Calculations on K2ZnGeCl6 (R3) with r2SCAN+SOC yield an average volume per atom of 31.8 Å3/atom.
With DFT-PBEsol, we obtain for Ga5Al2NAs6 (R3m) a lowest zone-centre optic mode frequency (negative when imaginary) of 32.50 cm^-1.
Calculations on Cd5Se3Te2 (Immm) with DFT-PBEsol yield a heat of formation of -0.37 eV/atom.
With vdW-DF-cx, we obtain for Cr3B4 (Immm) a DOS within ~0.2 eV of EF of 0.643 states/eV per atom.